Task: estimate the ωB97M-V/SMD//B3LYP-D4 result for the aqueous-phase hydrolysis of the Ga-Sb linkage by H₃O⁺ in the GaCl₂(H₂O)-SbH₂ cluster representing GaSb (reactants plus 3 explicit H2O, etchant conc. 1 M, hydrolysis route) (remark: this method missed its lab check; includes the metal's uptake of water; the metal may hold too few waters).
Answer: Gibbs energy of the reactant complex relative to the separated reactants (25 °C) 25.2 kJ/mol, Gibbs energy of the first transition state relative to the separated reactants (2 H transfers, 25 °C) 90.8 kJ/mol, Gibbs energy of the intermediate relative to the separated reactants (with the bond whole and no new group other than water on the metal, 25 °C) 57.0 kJ/mol, Gibbs energy of the second transition state relative to the separated reactants (Ga-Sb breaks, 25 °C) 74.2 kJ/mol and Gibbs energy of the product complex relative to the separated reactants (25 °C) 29.6 kJ/mol

Q: What does DLPNO-CCSD(T)/CBS//B3LYP-D4 plus ωB97M-V/SMD solvation give for Si-O bond breaking (silylated oxide or low-k film cluster: Si(CH₃)₃-OSi(OH)₃, etching species: HF₂⁻, solvent: water) (3 extra explicit H2O, [etchant] = 1 M, associative pathway) (remark: this method missed its lab check)?
A: The Gibbs energy of the reactant complex relative to the separated reactants (25 °C) is 14.4 kJ/mol, the Gibbs energy of the intermediate relative to the separated reactants (adduct, 25 °C) is 93.0 kJ/mol and the Gibbs energy of the product complex relative to the separated reactants (25 °C) is 17.8 kJ/mol.

Task: estimate the PBE0-D3(BJ)/SMD//B3LYP-D4 result for the aqueous oxidation of the Si-Si bond of SiF-Si across the dimer of a nine-atom cage cut from Si(100) and capped with H (a cluster model of silicon) by H2O2 (stepwise oxidative pathway, 1 M etchant, 3 added explicit waters) (remark: this method missed its lab check).
Answer: Gibbs energy of the reactant complex relative to the separated reactants (25 °C) 30.6 kJ/mol, Gibbs energy of the intermediate relative to the separated reactants (adduct, 25 °C) 64.3 kJ/mol, Gibbs energy of the second transition state relative to the separated reactants (Si-O forms, Si-Si breaks, O-O breaks and 2 H transfers, 25 °C) 71.6 kJ/mol and Gibbs energy of the product complex relative to the separated reactants (25 °C) -461.7 kJ/mol

Q: What does LC-ωPBE-D3(BJ)/SMD//B3LYP-D4 give for the aqueous cleavage of the Si-N bond of SiH3-NHSiH3 (a cluster model of hydrogen-rich nitride or polysilazane) by F⁻ (3 extra explicit H2O, [etchant] = 1 M, associative pathway) (remark: this method missed its lab check)?
A: The Gibbs energy of the reactant complex relative to the separated reactants (25 °C) is 24.4 kJ/mol, the Gibbs energy of the first transition state relative to the separated reactants (Si-F forms, 25 °C) is 50.0 kJ/mol, the Gibbs energy of the first intermediate relative to the separated reactants (adduct, 25 °C) is 45.1 kJ/mol, the Gibbs energy of the second transition state relative to the separated reactants (H transfer, 25 °C) is 66.8 kJ/mol, the Gibbs energy of the second intermediate relative to the separated reactants (adduct, 25 °C) is 54.7 kJ/mol and the Gibbs energy of the product complex relative to the separated reactants (25 °C) is 20.0 kJ/mol.

Task: estimate the PBE0-D3(BJ)/SMD//B3LYP-D4 result for the aqueous oxidation of the Si-H bond of Si(SiH3)(CH3)(OH)-H (a cluster model of silicon with carbon) by peracetic acid (stepwise oxidative pathway, 1 M etchant, 3 added explicit waters) (remark: this method missed its lab check).
Answer: Gibbs energy of the reactant complex relative to the separated reactants (25 °C) 16.5 kJ/mol, Gibbs energy of the first transition state relative to the separated reactants (Si-O forms, 25 °C) 96.8 kJ/mol, Gibbs energy of the intermediate relative to the separated reactants (adduct, 25 °C) 80.4 kJ/mol, Gibbs energy of the second transition state relative to the separated reactants (H-O forms, Si-H breaks and O-O breaks, 25 °C) 103.5 kJ/mol and Gibbs energy of the product complex relative to the separated reactants (25 °C) -434.0 kJ/mol

Task: estimate the PBE0-D3(BJ)/SMD//B3LYP-D4 result for the aqueous cleavage of the Ge-F bond of [GeF5-F]²⁻ by water (3 further explicit waters, in pure water, dissociative path) (remark: this method missed its lab check; continuum solvation is poor at so high a charge).
Answer: Gibbs energy of the reactant complex relative to the separated reactants (25 °C) 6.2 kJ/mol, Gibbs energy of the first transition state relative to the separated reactants (Ge-F breaks, 25 °C) 87.6 kJ/mol, Gibbs energy of the intermediate relative to the separated reactants (with the bond broken and nothing in its place, 25 °C) 80.1 kJ/mol and Gibbs energy of the product complex relative to the separated reactants (25 °C) 28.1 kJ/mol

Task: estimate the PBE0-D3(BJ)/SMD//B3LYP-D4 result for the cleavage of the Ge–H bond in the Ge(SiH₃)F₂–H cluster model of SiGe by HF₂⁻ in aqueous solution (3 extra explicit H2O, [etchant] = 1 M, associative pathway) (remark: this method missed its lab check).
Answer: Gibbs energy of the reactant complex relative to the separated reactants (25 °C) 20.4 kJ/mol, Gibbs energy of the first intermediate relative to the separated reactants (adduct, 25 °C) 12.7 kJ/mol, Gibbs energy of the second intermediate relative to the separated reactants (adduct, 25 °C) 62.7 kJ/mol, Gibbs energy of the third transition state relative to the separated reactants (Ge-H breaks and H transfer, 25 °C) 102.0 kJ/mol and Gibbs energy of the product complex relative to the separated reactants (25 °C) -11.3 kJ/mol

Q: What does LC-ωPBE-D3(BJ)/SMD//B3LYP-D4 give for Si-N bond scission by aqueous HCl in Si(NH₂)₂F-NHSiH₃ (a model cluster for Si3N4) (3 additional explicit water molecules, 1 M preassociated etchant, associative pathway) (remark: this method missed its lab check)?
A: The Gibbs energy of the reactant complex relative to the separated reactants (25 °C) is -20.9 kJ/mol, the Gibbs energy of the first transition state relative to the separated reactants (Si-O forms, 25 °C) is 2.8 kJ/mol, the Gibbs energy of the first intermediate relative to the separated reactants (adduct, 25 °C) is -33.0 kJ/mol, the Gibbs energy of the second transition state relative to the separated reactants (H transfer, 25 °C) is -4.8 kJ/mol, the Gibbs energy of the second intermediate relative to the separated reactants (adduct, 25 °C) is -28.1 kJ/mol and the Gibbs energy of the third transition state relative to the separated reactants (H transfer, 25 °C) is -26.7 kJ/mol.

Q: What does DLPNO-CCSD(T)/CBS//B3LYP-D4 plus ωB97M-V/SMD solvation give for the aqueous cleavage of the Si-C bond of Si(OH)3-CH2OH (a cluster model of a low-k film, as made or after a plasma) by acid hydrolysis with H3O⁺ (3 more waters included explicitly, 1 mol dm⁻³ etchant, proceeds dissociatively) (remark: this method missed its lab check; probably too high, as the hydronium must stay beside the bond)?
A: The Gibbs energy of the reactant complex relative to the separated reactants (25 °C) is 29.4 kJ/mol, the Gibbs energy of the first transition state relative to the separated reactants (Si-C breaks and H transfer, 25 °C) is 196.3 kJ/mol, the Gibbs energy of the intermediate relative to the separated reactants (with the bond broken and nothing in its place, 25 °C) is 123.1 kJ/mol and the Gibbs energy of the product complex relative to the separated reactants (25 °C) is -83.1 kJ/mol.

Task: estimate the ωB97M-V/SMD//B3LYP-D4 result for the aqueous cleavage of the Si-Br bond of SiH2(SiH3)-Br (a cluster model of silicon after a halogen's etch) by water (3 further explicit waters, in pure water, associative path) (remark: this method missed its lab check).
Answer: Gibbs energy of the reactant complex relative to the separated reactants (25 °C) 23.9 kJ/mol, Gibbs energy of the intermediate relative to the separated reactants (adduct, 25 °C) 8.4 kJ/mol and Gibbs energy of the product complex relative to the separated reactants (25 °C) -11.2 kJ/mol

Task: estimate the ωB97M-V/SMD//B3LYP-D4 result for the reaction in water in which peracetic acid oxidizes the Si–Si bond of SiH₂(OH)–Si(SiH₃)₃ (a molecular model of silicon) (stepwise oxidative pathway, 1 M etchant, 3 added explicit waters) (remark: this method missed its lab check).
Answer: Gibbs energy of the reactant complex relative to the separated reactants (25 °C) 21.5 kJ/mol, Gibbs energy of the intermediate relative to the separated reactants (adduct, 25 °C) 67.1 kJ/mol, Gibbs energy of the second transition state relative to the separated reactants (Si-O forms, Si-Si breaks and O-O breaks, 25 °C) 77.7 kJ/mol and Gibbs energy of the product complex relative to the separated reactants (25 °C) -487.7 kJ/mol

Task: estimate the ωB97M-V/C-PCM//B3LYP-D4 result for the aqueous cleavage of the B-O bond of B(OH)2-OPO(OH)2 (a cluster model of borophosphosilicate glass) by F⁻ (3 extra explicit H2O, [etchant] = 1 M, associative pathway) (remark: this method missed its lab check).
Answer: Gibbs energy of the reactant complex relative to the separated reactants (25 °C) -36.3 kJ/mol, Gibbs energy of the first transition state relative to the separated reactants (B-F forms and H transfer, 25 °C) -8.5 kJ/mol, Gibbs energy of the intermediate relative to the separated reactants (adduct, 25 °C) -47.7 kJ/mol, Gibbs energy of the second transition state relative to the separated reactants (B-O breaks, 25 °C) -11.8 kJ/mol and Gibbs energy of the product complex relative to the separated reactants (25 °C) -48.3 kJ/mol

Task: estimate the LC-ωPBE-D3(BJ)/SMD//B3LYP-D4 result for the aqueous cleavage of the Sn-O bond of Sn(OH)3-OSn(OH)3 (a cluster model of SnO2) by HBr (3 further explicit waters, etchant at 1 mol/L, its parts already together, a path on which the metal first binds the new group) (remark: this method missed its lab check; includes the metal's uptake of water; the metal may hold too few waters; forms with a further bridge, which can be much lower, were left out).
Answer: Gibbs energy of the reactant complex relative to the separated reactants (25 °C) -85.7 kJ/mol, Gibbs energy of the first transition state relative to the separated reactants (Sn-Br forms and H transfer, 25 °C) -62.9 kJ/mol, Gibbs energy of the intermediate relative to the separated reactants (with the bond whole and a new group other than water on the metal, 25 °C) -128.2 kJ/mol, Gibbs energy of the second transition state relative to the separated reactants (Sn-O breaks, 25 °C) -78.0 kJ/mol and Gibbs energy of the product complex relative to the separated reactants (25 °C) -81.9 kJ/mol

Q: What does PBE0-D3(BJ)/SMD//B3LYP-D4 give for the aqueous cleavage of the Si-N bond of Si(NHSiH3)3-NH2 (a cluster model of silicon nitride) by H3PO4 (3 further explicit waters, etchant at 1 mol/L, associative path) (remark: this method missed its lab check)?
A: The Gibbs energy of the reactant complex relative to the separated reactants (25 °C) is -11.8 kJ/mol, the Gibbs energy of the first transition state relative to the separated reactants (Si-O forms, 25 °C) is 18.8 kJ/mol, the Gibbs energy of the first intermediate relative to the separated reactants (adduct, 25 °C) is -24.8 kJ/mol, the Gibbs energy of the second transition state relative to the separated reactants (H transfer, 25 °C) is -25.8 kJ/mol, the Gibbs energy of the second intermediate relative to the separated reactants (adduct, 25 °C) is -31.5 kJ/mol and the Gibbs energy of the third transition state relative to the separated reactants (Si-N breaks, 25 °C) is -6.3 kJ/mol.

Q: What does ωB97M-V/C-PCM//B3LYP-D4 give for the aqueous cleavage of the Si-Si bond of Si(SiH3)F2-SiH3 (a cluster model of silicon) by HF (6 further explicit waters, etchant at 1 mol/L, associative path) (remark: this method missed its lab check)?
A: The Gibbs energy of the reactant complex relative to the separated reactants (25 °C) is 40.7 kJ/mol, the Gibbs energy of the first transition state relative to the separated reactants (Si-F forms, 25 °C) is 42.7 kJ/mol, the Gibbs energy of the first intermediate relative to the separated reactants (adduct, 25 °C) is 18.7 kJ/mol, the Gibbs energy of the second transition state relative to the separated reactants (Si-Si breaks, 25 °C) is 88.0 kJ/mol, the Gibbs energy of the second intermediate relative to the separated reactants (with the bond broken and a new group on the center, 25 °C) is 81.8 kJ/mol and the Gibbs energy of the product complex relative to the separated reactants (25 °C) is -100.6 kJ/mol.

Task: estimate the PBE0-D3(BJ)/SMD//B3LYP-D4 result for the aqueous cleavage of the Si-O bond of Si(CH3)2-O in the ring Si(CH3)2O(SiH2O)2 (a cluster model of a low-k organosilicate) by water (helped by H3PO4) (3 further explicit waters, etchant at 1 mol/L, direct path with no adduct) (remark: this method missed its lab check).
Answer: Gibbs energy of the reactant complex relative to the separated reactants (25 °C) 20.5 kJ/mol, Gibbs energy of the transition state relative to the separated reactants (Si-O forms, Si-O breaks and 2 H transfers, 25 °C) 93.1 kJ/mol and Gibbs energy of the product complex relative to the separated reactants (25 °C) 13.8 kJ/mol

Task: estimate the r2SCAN-D4/SMD//B3LYP-D4 result for the aqueous cleavage of the Sn-O bond of Sn(OH)3-OSn(OH)2CH3 (a cluster model of a tin-oxo resist) by OH⁻ (reactants plus 3 explicit H2O, etchant conc. 1 M, hydrolysis route) (remark: this method missed its lab check; includes the metal's uptake of water; the metal may hold too few waters; forms with a further bridge, which can be much lower, were left out).
Answer: Gibbs energy of the reactant complex relative to the separated reactants (25 °C) -85.9 kJ/mol, Gibbs energy of the transition state relative to the separated reactants (Sn-O breaks, 25 °C) -59.2 kJ/mol and Gibbs energy of the product complex relative to the separated reactants (25 °C) -70.5 kJ/mol

Q: What does PBE0-D3(BJ)/SMD//B3LYP-D4 give for the aqueous cleavage of the Si-N bond of Si(NHSiH3)2F-NHSiH3 (a cluster model of silicon nitride) by NH2OH (by its O) (3 further explicit waters, etchant at 1 mol/L, associative path) (remark: this method missed its lab check)?
A: The Gibbs energy of the reactant complex relative to the separated reactants (25 °C) is 25.6 kJ/mol, the Gibbs energy of the first transition state relative to the separated reactants (Si-O forms, 25 °C) is 46.5 kJ/mol, the Gibbs energy of the first intermediate relative to the separated reactants (adduct, 25 °C) is 26.9 kJ/mol, the Gibbs energy of the second transition state relative to the separated reactants (H transfer, 25 °C) is 64.1 kJ/mol, the Gibbs energy of the second intermediate relative to the separated reactants (adduct, 25 °C) is 36.7 kJ/mol and the Gibbs energy of the third intermediate relative to the separated reactants (adduct, 25 °C) is 29.0 kJ/mol.

Task: estimate the ωB97M-V/C-PCM//B3LYP-D4 result for Si-N bond scission by aqueous HF in Si(NH₂)₂F-NHSiH₃ (a model cluster for Si3N4) (2 extra explicit H2O, [etchant] = 1 M, associative pathway) (remark: this method missed its lab check).
Answer: Gibbs energy of the reactant complex relative to the separated reactants (25 °C) 33.4 kJ/mol, Gibbs energy of the first intermediate relative to the separated reactants (adduct, 25 °C) -46.4 kJ/mol, Gibbs energy of the second transition state relative to the separated reactants (Si-O forms and 2 H transfers, 25 °C) 13.1 kJ/mol, Gibbs energy of the second intermediate relative to the separated reactants (adduct, 25 °C) -78.2 kJ/mol, Gibbs energy of the third intermediate relative to the separated reactants (adduct, 25 °C) -17.9 kJ/mol and Gibbs energy of the fourth transition state relative to the separated reactants (H transfer, 25 °C) -19.8 kJ/mol

Task: estimate the LC-ωPBE-D3(BJ)/SMD//B3LYP-D4 result for HF-mediated hydrolytic B-O cleavage of B(OH)₂-OSi(OH)₃ (a cluster representing borosilicate glass) in water (3 extra explicit H2O, [etchant] = 1 M, associative pathway) (remark: this method missed its lab check).
Answer: Gibbs energy of the reactant complex relative to the separated reactants (25 °C) 21.6 kJ/mol, Gibbs energy of the first transition state relative to the separated reactants (B-O forms, 25 °C) 56.6 kJ/mol, Gibbs energy of the intermediate relative to the separated reactants (adduct, 25 °C) 43.2 kJ/mol, Gibbs energy of the second transition state relative to the separated reactants (B-O breaks and 3 H transfers, 25 °C) 52.7 kJ/mol and Gibbs energy of the product complex relative to the separated reactants (25 °C) 26.1 kJ/mol

Task: estimate the LC-ωPBE-D3(BJ)/SMD//B3LYP-D4 result for Ge–Sn bond oxidation by peracetic acid in water (Ge(OH)₃–SnH₃ cluster model of GeSn) (stepwise oxidative pathway, 1 M etchant, 3 added explicit waters) (remark: this method missed its lab check).
Answer: Gibbs energy of the reactant complex relative to the separated reactants (25 °C) 19.9 kJ/mol, Gibbs energy of the first transition state relative to the separated reactants (Sn-O forms and Ge-Sn breaks, 25 °C) 111.1 kJ/mol, Gibbs energy of the intermediate relative to the separated reactants (with the bond broken and nothing in its place, 25 °C) 91.9 kJ/mol, Gibbs energy of the second transition state relative to the separated reactants (Ge-O forms, O-O breaks and H transfer, 25 °C) 133.2 kJ/mol and Gibbs energy of the product complex relative to the separated reactants (25 °C) -353.8 kJ/mol

Task: estimate the LC-ωPBE-D3(BJ)/SMD//B3LYP-D4 result for Si–Sn bond oxidation by peracetic acid in water (SiH₂(OH)–SnH₃ cluster model of SiGeSn) (stepwise oxidative pathway, 1 M etchant, 3 added explicit waters) (remark: this method missed its lab check).
Answer: Gibbs energy of the reactant complex relative to the separated reactants (25 °C) 14.1 kJ/mol, Gibbs energy of the first transition state relative to the separated reactants (Si-O forms and 2 H transfers, 25 °C) 65.8 kJ/mol, Gibbs energy of the intermediate relative to the separated reactants (adduct, 25 °C) 63.8 kJ/mol, Gibbs energy of the second transition state relative to the separated reactants (Sn-O forms, Si-Sn breaks, O-O breaks and H transfer, 25 °C) 77.6 kJ/mol and Gibbs energy of the product complex relative to the separated reactants (25 °C) -446.3 kJ/mol

Task: estimate the LC-ωPBE-D3(BJ)/SMD//B3LYP-D4 result for the reaction in water in which peracetic acid oxidizes the Si–Si bond of SiF₃–Si(SiH₃)₃ (a molecular model of silicon) (stepwise oxidative pathway, 1 M etchant, 3 added explicit waters) (remark: this method missed its lab check).
Answer: Gibbs energy of the reactant complex relative to the separated reactants (25 °C) 26.2 kJ/mol, Gibbs energy of the first transition state relative to the separated reactants (Si-O forms and H transfer, 25 °C) 33.8 kJ/mol, Gibbs energy of the intermediate relative to the separated reactants (adduct, 25 °C) 24.7 kJ/mol, Gibbs energy of the second transition state relative to the separated reactants (Si-O forms, Si-Si breaks, O-O breaks and H transfer, 25 °C) 66.2 kJ/mol and Gibbs energy of the product complex relative to the separated reactants (25 °C) -480.9 kJ/mol

Task: estimate the ωB97M-V/SMD//B3LYP-D4 result for aqueous-phase Si–Br bond breaking by F⁻ attack on a SiH(SiH₃)₂–Br cluster representing silicon after halogen etching (3 extra explicit H2O, [etchant] = 1 M, associative pathway) (remark: this method missed its lab check).
Answer: Gibbs energy of the reactant complex relative to the separated reactants (25 °C) 29.6 kJ/mol, Gibbs energy of the intermediate relative to the separated reactants (adduct, 25 °C) -44.1 kJ/mol and Gibbs energy of the product complex relative to the separated reactants (25 °C) -51.3 kJ/mol

Task: estimate the PBE0-D3(BJ)/SMD//B3LYP-D4 result for the OH⁻-induced splitting of the Si–N bond of the water-solvated silicon nitride cluster Si(NHSiH₃)F₂-NHSiH₃ (3 extra explicit H2O, [etchant] = 1 M, associative pathway) (remark: this method missed its lab check).
Answer: Gibbs energy of the reactant complex relative to the separated reactants (25 °C) 28.6 kJ/mol, Gibbs energy of the first transition state relative to the separated reactants (Si-O forms and H transfer, 25 °C) 46.7 kJ/mol, Gibbs energy of the first intermediate relative to the separated reactants (adduct, 25 °C) -40.0 kJ/mol, Gibbs energy of the second transition state relative to the separated reactants (H transfer, 25 °C) 5.5 kJ/mol, Gibbs energy of the second intermediate relative to the separated reactants (adduct, 25 °C) 4.4 kJ/mol and Gibbs energy of the product complex relative to the separated reactants (25 °C) -60.7 kJ/mol

Task: estimate the ωB97M-V/C-PCM//B3LYP-D4 result for the wet chemical oxidation of the Si-Si bond of SiH(SiH₃)₂-SiH₃ (Si cluster model) with aqueous H₂O₂ (stepwise oxidative pathway, 1 M etchant, 3 added explicit waters) (remark: this method missed its lab check).
Answer: Gibbs energy of the reactant complex relative to the separated reactants (25 °C) 31.8 kJ/mol, Gibbs energy of the intermediate relative to the separated reactants (with the bond whole, 25 °C) 113.5 kJ/mol, Gibbs energy of the second transition state relative to the separated reactants (Si-O forms, Si-Si breaks, O-O breaks and H transfer, 25 °C) 139.4 kJ/mol and Gibbs energy of the product complex relative to the separated reactants (25 °C) -448.1 kJ/mol

Task: estimate the ωB97M-V/SMD//B3LYP-D4 result for the aqueous Si(OH)₃-OSi(OH)₃ + HF₂⁻ reaction (Si–O cleavage, SiO₂ cluster model) (1 further explicit water, etchant at 1 mol/L, associative path) (remark: this method missed its lab check; with so few waters the separated reactants lie too high, so the etchant seems too reactive).
Answer: Gibbs energy of the reactant complex relative to the separated reactants (25 °C) -9.4 kJ/mol, Gibbs energy of the first transition state relative to the separated reactants (Si-F forms, 25 °C) 25.8 kJ/mol, Gibbs energy of the intermediate relative to the separated reactants (adduct, 25 °C) 12.8 kJ/mol, Gibbs energy of the second transition state relative to the separated reactants (Si-O breaks and H transfer, 25 °C) 27.7 kJ/mol and Gibbs energy of the product complex relative to the separated reactants (25 °C) -1.9 kJ/mol

Task: estimate the r2SCAN-D4/SMD//B3LYP-D4 result for the aqueous reaction Si(OH)₃-NH₂ + F⁻ + NH₄⁺ (Si–N cleavage, silicon nitride cluster model) (3 additional explicit water molecules, 1 M preassociated etchant, associative pathway) (remark: this method missed its lab check).
Answer: Gibbs energy of the reactant complex relative to the separated reactants (25 °C) 9.8 kJ/mol, Gibbs energy of the first transition state relative to the separated reactants (Si-F forms and H transfer, 25 °C) 29.9 kJ/mol, Gibbs energy of the intermediate relative to the separated reactants (adduct, 25 °C) -20.5 kJ/mol, Gibbs energy of the second transition state relative to the separated reactants (Si-N breaks, 25 °C) -8.6 kJ/mol and Gibbs energy of the product complex relative to the separated reactants (25 °C) -32.3 kJ/mol

Q: What does r2SCAN-D4/SMD//B3LYP-D4 give for Si–N bond cleavage in SiH₂(NH₂)–NHSiH₃ (cluster model of H-rich nitride or polysilazane) by HF in aqueous solution (3 extra explicit H2O, [etchant] = 1 M, associative pathway) (remark: this method missed its lab check)?
A: The Gibbs energy of the reactant complex relative to the separated reactants (25 °C) is 6.5 kJ/mol, the Gibbs energy of the first transition state relative to the separated reactants (Si-F forms, 25 °C) is 14.6 kJ/mol, the Gibbs energy of the first intermediate relative to the separated reactants (adduct, 25 °C) is -43.2 kJ/mol, the Gibbs energy of the second transition state relative to the separated reactants (Si-O forms and 2 H transfers, 25 °C) is 6.3 kJ/mol, the Gibbs energy of the second intermediate relative to the separated reactants (adduct, 25 °C) is -47.1 kJ/mol and the Gibbs energy of the product complex relative to the separated reactants (25 °C) is -73.8 kJ/mol.

Q: What does DLPNO-CCSD(T)/CBS//B3LYP-D4 plus ωB97M-V/SMD solvation give for the aqueous cleavage of the B-O bond of [BF3-OH]⁻ by HF with H3O⁺ (3 further explicit waters, etchant at 1 mol/L, its parts already together, direct path with no adduct) (remark: this method missed its lab check)?
A: The Gibbs energy of the reactant complex relative to the separated reactants (25 °C) is 2.5 kJ/mol, the Gibbs energy of the transition state relative to the separated reactants (B-F forms, B-O breaks and H transfer, 25 °C) is 67.5 kJ/mol and the Gibbs energy of the product complex relative to the separated reactants (25 °C) is -30.3 kJ/mol.

Task: estimate the PBE0-D3(BJ)/SMD//B3LYP-D4 result for H₂O₂ oxidation of the Ge–Ge linkage of GeH₂(OH)-GeH₃ (a molecular model of germanium) in water (stepwise oxidative pathway, 1 M etchant, 3 added explicit waters) (remark: this method missed its lab check).
Answer: Gibbs energy of the reactant complex relative to the separated reactants (25 °C) 16.6 kJ/mol, Gibbs energy of the intermediate relative to the separated reactants (adduct, 25 °C) 90.7 kJ/mol, Gibbs energy of the second transition state relative to the separated reactants (Ge-O forms, Ge-Ge breaks and O-O breaks, 25 °C) 137.7 kJ/mol and Gibbs energy of the product complex relative to the separated reactants (25 °C) -341.5 kJ/mol

Q: What does ωB97M-V/C-PCM//B3LYP-D4 give for the aqueous cleavage of the Si-N bond of Si(OSiH3)2(NH2)-NHSiH3 (a cluster model of silicon oxynitride) by OH⁻ (3 further explicit waters, etchant at 1 mol/L, associative path) (remark: this method missed its lab check)?
A: The Gibbs energy of the reactant complex relative to the separated reactants (25 °C) is 35.8 kJ/mol, the Gibbs energy of the first transition state relative to the separated reactants (Si-O forms, 25 °C) is 47.6 kJ/mol, the Gibbs energy of the first intermediate relative to the separated reactants (adduct, 25 °C) is 9.3 kJ/mol, the Gibbs energy of the second transition state relative to the separated reactants (H transfer, 25 °C) is 39.9 kJ/mol, the Gibbs energy of the second intermediate relative to the separated reactants (adduct, 25 °C) is 35.0 kJ/mol and the Gibbs energy of the third transition state relative to the separated reactants (Si-N breaks, 25 °C) is 37.6 kJ/mol.